Relaxed structures from a DFT study of Fe on Ge's site at the Lomer edge dislocation in Ge (Fd-3m)

They can include metastable forms and reference structures, such as a clean host or a free molecule. Learned potentials proposed many of the starting structures, and made any amorphous part.

The defect in the dipole's cell (FeGe559, charge -2, net moment 4 μB), relaxed in r2SCAN:
560
Lattice="19.962 -20.1924 -2.0262 19.9653 20.1924 1.9898 0 0 16.0607" pbc="T T T"
Ge 28.572 -6.309 -0.058
Ge 32.645 -6.308 -0.06
Ge 30.607 -4.743 -0.098
Ge 20.044 -18.037 -0.019
Ge 22.148 -16.593 -0.021
Ge 18.171 -16.544 -0.015
Ge 20.491 -12.268 -0.019
Ge 24.497 -12.277 -0.02
Ge 16.585 -12.211 -0.014
Ge 12.657 -12.086 -0.012
Ge 26.56 -10.854 -0.024
Ge 10.643 -10.763 -0.01
Ge 14.66 -10.764 -0.013
Ge 18.558 -10.793 -0.016
Ge 22.499 -10.818 -0.023
Ge 8.645 -6.772 -0.008
Ge 12.641 -6.771 -0.012
Ge 16.52 -6.607 -0.014
Ge 20.398 -6.489 -0.021
Ge 24.438 -6.447 -0.03
Ge 10.642 -5.474 -0.01
Ge 6.78 -5.264 -0.008
Ge 14.506 -5.264 -0.012
Ge 18.357 -5.057 -0.018
Ge 22.341 -5.033 -0.023
Ge 26.413 -4.953 -0.039
Ge 34.803 -4.953 -0.046
Ge 9.397 -1.309 -0.009
Ge 11.89 -1.31 -0.01
Ge 5.634 -0.821 -0.004
Ge 15.653 -0.82 -0.015
Ge 1.601 -0.745 -0.003
Ge 19.688 -0.746 -0.018
Ge 23.73 -0.694 -0.025
Ge 37.487 -0.693 -0.04
Ge 27.811 -0.546 -0.032
Ge 33.408 -0.545 -0.039
Ge 19.675 -19.446 1.989
Ge 22.331 -15.16 1.989
Ge 18.359 -15.126 1.99
Ge 20.395 -13.694 1.988
Ge 24.419 -13.741 1.986
Ge 16.515 -13.582 1.994
Ge 10.643 -9.426 1.998
Ge 14.662 -9.423 1.994
Ge 18.561 -9.397 1.992
Ge 22.505 -9.365 1.985
Ge 26.577 -9.34 1.978
Ge 30.608 -9.329 1.974
Ge 8.629 -8.103 1.999
Ge 12.656 -8.102 1.996
Ge 16.587 -7.978 1.993
Ge 20.491 -7.918 1.988
Ge 24.506 -7.914 1.98
Ge 28.585 -7.813 1.966
Ge 10.643 -4.173 1.998
Ge 6.868 -3.902 1.999
Ge 14.421 -3.902 1.996
Ge 18.175 -3.639 1.99
Ge 22.161 -3.599 1.985
Ge 26.278 -3.497 1.975
Ge 34.939 -3.497 1.968
Ge 30.61 -3.254 1.955
Ge 8.871 -2.598 1.998
Ge 12.416 -2.6 1.997
Ge 5.188 -2.219 2.003
Ge 16.099 -2.218 1.992
Ge 20.053 -2.155 1.989
Ge 24.078 -2.111 1.984
Ge 37.138 -2.111 1.969
Ge 28.243 -1.964 1.973
Ge 32.973 -1.963 1.966
Ge 8.273 1.973 2.002
Ge 13.015 1.973 1.995
Ge 4.103 2.113 2.005
Ge 17.186 2.113 1.991
Ge 21.208 2.155 1.987
Ge 25.149 2.225 1.989
Ge 36.068 2.227 1.977
Ge 28.837 2.601 1.978
Ge 32.379 2.6 1.977
Ge 10.643 3.243 1.998
Ge 6.3 3.497 2.001
Ge 14.986 3.497 1.995
Ge 19.103 3.6 1.991
Ge 23.08 3.647 1.991
Ge 26.833 3.904 1.982
Ge 34.382 3.904 1.978
Ge 30.608 4.177 1.981
Ge 8.621 7.832 1.999
Ge 12.669 7.831 1.997
Ge 16.755 7.915 1.998
Ge 20.762 7.924 1.988
Ge 24.666 7.981 1.984
Ge 28.596 8.105 1.981
Ge 10.644 9.346 1.987
Ge 14.69 9.337 1.997
Ge 18.752 9.373 1.99
Ge 22.693 9.4 1.985
Ge 26.591 9.427 1.983
Ge 24.733 13.586 1.983
Ge 16.816 13.745 1.987
Ge 20.854 13.703 1.988
Ge 22.895 15.135 1.986
Ge 18.911 15.16 1.986
Ge 20.041 -18.039 3.997
Ge 22.144 -16.596 3.994
Ge 18.17 -16.545 3.994
Ge 20.492 -12.268 3.997
Ge 24.503 -12.27 3.991
Ge 16.586 -12.21 4.001
Ge 12.657 -12.086 4.004
Ge 10.643 -10.763 4.005
Ge 14.661 -10.764 4.002
Ge 18.559 -10.792 4
Ge 22.501 -10.817 3.994
Ge 26.57 -10.84 3.99
Ge 8.645 -6.772 4.007
Ge 12.642 -6.771 4.003
Ge 16.52 -6.607 4.001
Ge 20.399 -6.49 3.996
Ge 24.435 -6.449 3.991
Ge 28.564 -6.309 3.988
Ge 32.652 -6.309 3.986
Ge 10.642 -5.475 4.005
Ge 6.78 -5.265 4.007
Ge 14.507 -5.265 4.003
Ge 18.357 -5.057 3.998
Ge 22.34 -5.032 3.995
Ge 26.408 -4.951 3.99
Ge 34.807 -4.952 3.983
Ge 30.607 -4.766 3.986
Ge 9.397 -1.31 4.005
Ge 11.89 -1.31 4.005
Ge 5.632 -0.822 4.011
Ge 15.654 -0.821 4
Ge 1.599 -0.747 4.013
Ge 19.689 -0.747 3.998
Ge 23.731 -0.697 3.994
Ge 37.486 -0.696 3.979
Ge 27.833 -0.561 3.99
Ge 33.384 -0.56 3.983
Ge 7.862 0.556 4.009
Ge 13.424 0.556 4.002
Ge 3.756 0.694 4.013
Ge 17.531 0.695 3.998
Ge 21.575 0.747 3.995
Ge 25.604 0.825 3.993
Ge 35.613 0.826 3.981
Ge 29.361 1.313 3.987
Ge 31.855 1.312 3.987
Ge 10.644 4.779 4.006
Ge 6.435 4.96 4.01
Ge 14.854 4.96 4.003
Ge 18.921 5.033 4
Ge 22.893 5.065 3.995
Ge 26.747 5.266 3.99
Ge 34.469 5.266 3.985
Ge 30.609 5.479 3.987
Ge 8.592 6.312 4.006
Ge 12.695 6.312 4.003
Ge 16.831 6.45 4.004
Ge 20.857 6.498 3.997
Ge 24.735 6.61 3.991
Ge 28.61 6.775 3.989
Ge 32.606 6.776 3.985
Ge 18.747 10.826 3.998
Ge 22.691 10.797 3.993
Ge 26.59 10.768 3.991
Ge 14.676 10.852 3.998
Ge 24.665 12.214 3.991
Ge 16.746 12.278 3.997
Ge 20.76 12.275 3.995
Ge 12.666 12.38 3.989
Ge 19.093 16.594 3.996
Ge 23.078 16.553 3.994
Ge 21.199 18.038 3.994
Ge 19.676 -19.447 6.006
Ge 22.33 -15.161 6
Ge 18.354 -15.132 6.005
Ge 20.391 -13.698 6.003
Ge 24.418 -13.742 5.996
Ge 16.515 -13.583 6.009
Ge 10.643 -9.426 6.013
Ge 14.662 -9.423 6.01
Ge 18.561 -9.397 6.007
Ge 22.505 -9.365 6.002
Ge 26.577 -9.34 6.001
Ge 30.608 -9.329 5.999
Ge 8.629 -8.103 6.015
Ge 12.656 -8.102 6.011
Ge 16.587 -7.978 6.009
Ge 20.49 -7.918 6.005
Ge 24.506 -7.914 6.003
Ge 28.586 -7.813 6.01
Ge 10.643 -4.173 6.013
Ge 6.867 -3.902 6.015
Ge 14.421 -3.902 6.011
Ge 18.175 -3.639 6.006
Ge 22.161 -3.599 6.004
Ge 26.278 -3.497 6.005
Ge 34.939 -3.497 5.998
Ge 30.609 -3.254 6.017
Ge 8.871 -2.598 6.013
Ge 12.416 -2.6 6.012
Ge 5.188 -2.219 6.018
Ge 16.099 -2.218 6.008
Ge 20.053 -2.155 6.006
Ge 24.078 -2.111 6.005
Ge 37.137 -2.111 5.989
Ge 28.243 -1.963 6.007
Ge 32.972 -1.964 6
Ge 8.273 1.972 6.016
Ge 13.015 1.972 6.009
Ge 4.102 2.112 6.02
Ge 17.186 2.113 6.006
Ge 21.209 2.153 6.003
Ge 25.149 2.225 5.997
Ge 36.067 2.226 5.985
Ge 28.838 2.601 5.997
Ge 32.379 2.599 5.996
Ge 10.643 3.241 6.013
Ge 6.3 3.496 6.016
Ge 14.986 3.496 6.01
Ge 19.105 3.597 6.006
Ge 23.08 3.647 5.999
Ge 26.833 3.904 5.996
Ge 34.381 3.904 5.992
Ge 30.608 4.176 5.993
Ge 8.622 7.833 6.014
Ge 12.668 7.833 6.012
Ge 16.749 7.922 6.008
Ge 20.76 7.925 6.004
Ge 24.665 7.982 5.999
Ge 28.595 8.105 5.997
Ge 10.644 9.346 6.013
Ge 14.68 9.352 6.01
Ge 18.75 9.374 6.007
Ge 22.692 9.401 6
Ge 26.59 9.427 5.998
Ge 24.733 13.585 5.999
Ge 16.819 13.743 6.008
Ge 20.853 13.703 6.004
Ge 22.894 15.135 6.002
Ge 18.911 15.161 6.005
Ge 20.043 -18.038 8.012
Ge 22.147 -16.593 8.009
Ge 18.167 -16.549 8.013
Ge 20.489 -12.27 8.011
Ge 24.496 -12.278 8.002
Ge 16.585 -12.212 8.016
Ge 12.657 -12.087 8.018
Ge 26.56 -10.855 8.003
Ge 10.643 -10.764 8.02
Ge 14.66 -10.765 8.017
Ge 18.557 -10.793 8.014
Ge 22.498 -10.82 8.009
Ge 8.645 -6.772 8.022
Ge 12.641 -6.771 8.019
Ge 16.52 -6.607 8.017
Ge 20.398 -6.489 8.012
Ge 24.438 -6.447 8.012
Ge 28.572 -6.309 8.033
Ge 32.645 -6.309 8.031
Ge 10.642 -5.474 8.021
Ge 6.78 -5.264 8.023
Ge 14.506 -5.265 8.018
Ge 18.357 -5.057 8.014
Ge 22.341 -5.033 8.013
Ge 26.413 -4.953 8.019
Ge 34.802 -4.952 8.012
Ge 9.397 -1.31 8.021
Ge 11.89 -1.31 8.02
Ge 5.633 -0.821 8.026
Ge 15.653 -0.82 8.015
Ge 1.6 -0.746 8.028
Ge 19.688 -0.746 8.013
Ge 23.73 -0.695 8.014
Ge 37.486 -0.694 7.999
Ge 27.81 -0.546 8.013
Ge 33.406 -0.546 8.005
Ge 7.862 0.556 8.024
Ge 13.424 0.556 8.017
Ge 3.757 0.694 8.027
Ge 17.53 0.695 8.013
Ge 21.574 0.745 8.011
Ge 25.598 0.833 8
Ge 35.619 0.834 7.989
Ge 29.361 1.309 8.003
Ge 31.855 1.309 8.003
Ge 10.644 4.778 8.02
Ge 6.435 4.96 8.023
Ge 14.854 4.959 8.016
Ge 18.921 5.033 8.011
Ge 22.897 5.06 8.009
Ge 26.747 5.265 8.005
Ge 34.469 5.265 8.001
Ge 30.609 5.476 8.002
Ge 8.592 6.312 8.022
Ge 12.695 6.312 8.02
Ge 16.831 6.451 8.013
Ge 20.859 6.495 8.011
Ge 24.735 6.609 8.006
Ge 28.61 6.773 8.004
Ge 32.606 6.774 8
Ge 18.747 10.827 8.015
Ge 22.691 10.796 8.008
Ge 26.59 10.768 8.006
Ge 14.676 10.852 8.022
Ge 24.665 12.214 8.007
Ge 16.746 12.278 8.019
Ge 20.76 12.274 8.012
Ge 12.667 12.379 8.034
Ge 19.093 16.594 8.015
Ge 23.078 16.553 8.01
Ge 21.199 18.037 8.011
Ge 30.607 -4.743 8.071
Ge 19.675 -19.446 10.02
Ge 22.331 -15.159 10.017
Ge 18.355 -15.132 10.021
Ge 20.392 -13.698 10.018
Ge 24.42 -13.74 10.013
Ge 16.514 -13.584 10.024
Ge 10.643 -9.427 10.028
Ge 14.661 -9.424 10.024
Ge 18.559 -9.397 10.022
Ge 22.503 -9.365 10.016
Ge 26.57 -9.356 10.004
Ge 30.607 -9.318 10.013
Ge 8.63 -8.104 10.03
Ge 12.655 -8.103 10.026
Ge 16.585 -7.979 10.024
Ge 20.487 -7.919 10.02
Ge 24.505 -7.92 10.019
Ge 10.643 -4.172 10.028
Ge 6.868 -3.902 10.03
Ge 14.421 -3.902 10.026
Ge 18.174 -3.638 10.021
Ge 22.161 -3.596 10.02
Ge 26.291 -3.489 10.029
Ge 34.927 -3.489 10.023
Ge 8.871 -2.598 10.028
Ge 12.416 -2.6 10.027
Ge 5.188 -2.219 10.033
Ge 16.099 -2.218 10.023
Ge 20.053 -2.155 10.021
Ge 24.085 -2.116 10.02
Ge 37.131 -2.116 10.005
Ge 28.268 -1.96 9.998
Ge 32.949 -1.959 9.993
Ge 8.273 1.973 10.031
Ge 13.015 1.973 10.024
Ge 4.103 2.113 10.035
Ge 17.186 2.113 10.021
Ge 21.208 2.154 10.018
Ge 25.153 2.219 10.016
Ge 36.063 2.22 10.005
Ge 28.839 2.599 10.012
Ge 32.377 2.598 10.012
Ge 10.643 3.242 10.028
Ge 6.3 3.497 10.031
Ge 14.987 3.497 10.024
Ge 19.103 3.6 10.02
Ge 23.084 3.642 10.017
Ge 26.834 3.901 10.011
Ge 34.381 3.902 10.008
Ge 30.608 4.176 10.01
Ge 8.621 7.831 10.029
Ge 12.669 7.831 10.026
Ge 16.755 7.915 10.019
Ge 20.763 7.923 10.018
Ge 24.666 7.981 10.014
Ge 28.596 8.104 10.012
Ge 10.644 9.346 10.038
Ge 14.69 9.338 10.024
Ge 18.752 9.372 10.022
Ge 22.694 9.4 10.015
Ge 26.591 9.426 10.013
Ge 24.733 13.586 10.014
Ge 16.816 13.745 10.029
Ge 20.854 13.703 10.02
Ge 22.895 15.135 10.018
Ge 18.911 15.16 10.023
Ge 28.557 -7.828 10.051
Ge 30.612 -3.237 10.13
Ge 20.044 -18.037 12.027
Ge 22.147 -16.593 12.024
Ge 18.167 -16.549 12.027
Ge 20.49 -12.269 12.027
Ge 24.5 -12.274 12.022
Ge 16.585 -12.212 12.031
Ge 12.657 -12.087 12.034
Ge 10.643 -10.764 12.035
Ge 14.66 -10.765 12.032
Ge 18.558 -10.793 12.03
Ge 22.499 -10.819 12.023
Ge 26.563 -10.85 12.019
Ge 8.646 -6.772 12.037
Ge 12.64 -6.771 12.034
Ge 16.515 -6.607 12.031
Ge 20.388 -6.489 12.026
Ge 24.424 -6.44 12.021
Ge 28.614 -6.267 12.017
Ge 32.603 -6.267 12.018
Ge 10.642 -5.474 12.036
Ge 6.783 -5.264 12.038
Ge 14.503 -5.265 12.033
Ge 18.35 -5.057 12.028
Ge 22.329 -5.036 12.025
Ge 26.417 -4.985 12.02
Ge 34.798 -4.984 12.014
Fe 30.607 -4.807 12.018
Ge 9.397 -1.309 12.036
Ge 11.89 -1.31 12.035
Ge 5.633 -0.821 12.041
Ge 15.654 -0.82 12.03
Ge 1.6 -0.745 12.043
Ge 19.689 -0.745 12.028
Ge 23.732 -0.695 12.025
Ge 37.486 -0.694 12.01
Ge 27.823 -0.566 12.02
Ge 33.396 -0.565 12.014
Ge 7.862 0.557 12.039
Ge 13.424 0.557 12.032
Ge 3.756 0.694 12.043
Ge 17.531 0.695 12.028
Ge 21.575 0.746 12.025
Ge 25.609 0.822 12.023
Ge 35.609 0.823 12.012
Ge 29.36 1.302 12.018
Ge 31.857 1.302 12.017
Ge 10.645 4.78 12.035
Ge 6.435 4.96 12.039
Ge 14.854 4.959 12.032
Ge 18.92 5.034 12.027
Ge 22.897 5.06 12.024
Ge 26.747 5.264 12.019
Ge 34.469 5.264 12.015
Ge 30.609 5.477 12.017
Ge 8.591 6.312 12.038
Ge 12.696 6.312 12.035
Ge 16.83 6.452 12.031
Ge 20.859 6.495 12.027
Ge 24.736 6.609 12.021
Ge 28.61 6.773 12.019
Ge 32.606 6.774 12.016
Ge 14.682 10.838 12.025
Ge 18.75 10.826 12.029
Ge 22.693 10.796 12.023
Ge 26.591 10.767 12.021
Ge 24.666 12.213 12.022
Ge 16.747 12.273 12.035
Ge 20.763 12.274 12.027
Ge 19.093 16.597 12.03
Ge 23.079 16.554 12.026
Ge 21.2 18.038 12.025
Ge 12.693 12.366 12.076
Ge 30.608 -3.237 13.904
Ge 19.678 -19.446 14.034
Ge 22.332 -15.159 14.033
Ge 18.355 -15.131 14.036
Ge 20.392 -13.697 14.034
Ge 24.42 -13.74 14.029
Ge 16.515 -13.583 14.039
Ge 10.643 -9.427 14.043
Ge 14.661 -9.424 14.04
Ge 18.559 -9.397 14.037
Ge 22.504 -9.364 14.03
Ge 26.571 -9.355 14.035
Ge 30.608 -9.317 14.021
Ge 8.63 -8.103 14.045
Ge 12.655 -8.102 14.041
Ge 16.586 -7.979 14.039
Ge 20.488 -7.919 14.034
Ge 24.505 -7.918 14.024
Ge 28.559 -7.827 13.984
Ge 10.643 -4.172 14.043
Ge 6.868 -3.902 14.045
Ge 14.421 -3.902 14.041
Ge 18.174 -3.638 14.035
Ge 22.161 -3.596 14.03
Ge 26.29 -3.49 14.011
Ge 34.927 -3.488 14.005
Ge 8.871 -2.598 14.044
Ge 12.416 -2.599 14.043
Ge 5.189 -2.218 14.049
Ge 16.099 -2.218 14.038
Ge 20.053 -2.155 14.035
Ge 24.084 -2.116 14.03
Ge 37.131 -2.115 14.015
Ge 28.267 -1.96 14.042
Ge 32.949 -1.959 14.036
Ge 8.273 1.973 14.046
Ge 13.015 1.973 14.04
Ge 17.186 2.113 14.036
Ge 21.208 2.155 14.032
Ge 25.154 2.219 14.03
Ge 36.063 2.22 14.019
Ge 28.839 2.599 14.023
Ge 32.377 2.597 14.022
Ge 10.643 3.243 14.043
Ge 6.3 3.497 14.046
Ge 14.987 3.497 14.04
Ge 19.103 3.6 14.036
Ge 23.084 3.643 14.033
Ge 26.834 3.902 14.027
Ge 34.381 3.902 14.023
Ge 30.609 4.175 14.025
Ge 8.622 7.833 14.045
Ge 12.668 7.833 14.042
Ge 16.752 7.918 14.039
Ge 20.762 7.923 14.034
Ge 24.666 7.981 14.029
Ge 28.596 8.104 14.027
Ge 10.644 9.346 14.043
Ge 14.687 9.343 14.04
Ge 18.752 9.372 14.037
Ge 22.693 9.4 14.031
Ge 26.591 9.426 14.029
Ge 24.738 13.585 14.029
Ge 20.863 13.704 14.034
Ge 16.83 13.752 14.038
Ge 22.901 15.135 14.032
Ge 18.923 15.157 14.035
Ge 4.103 2.113 14.05
Ge 13.424 0.557 16.047
Ge 17.53 0.695 16.044
Ge 21.573 0.746 16.04
Ge 25.598 0.833 16.046
Ge 35.62 0.835 16.034
Ge 29.361 1.309 16.032
Ge 31.856 1.308 16.032
Ge 14.854 4.959 16.048
Ge 18.92 5.034 16.044
Ge 22.897 5.06 16.04
Ge 26.747 5.265 16.034
Ge 34.47 5.265 16.03
Ge 30.609 5.476 16.033
Ge 12.696 6.312 16.049
Ge 16.83 6.452 16.047
Ge 20.859 6.495 16.042
Ge 24.735 6.61 16.037
Ge 28.611 6.773 16.035
Ge 32.606 6.774 16.031
Ge 18.749 10.827 16.044
Ge 22.693 10.796 16.038
Ge 26.591 10.767 16.036
Ge 24.666 12.214 16.037
Ge 16.747 12.273 16.041
Ge 20.763 12.273 16.04
Ge 12.695 12.364 16.01
Ge 19.093 16.597 16.041
Ge 23.079 16.554 16.04
Ge 21.2 18.038 16.04
Ge 7.863 0.557 16.054
Ge 3.757 0.694 16.058
Ge 10.644 4.779 16.051
Ge 6.435 4.96 16.055
Ge 8.591 6.312 16.051
Ge 14.683 10.837 16.056
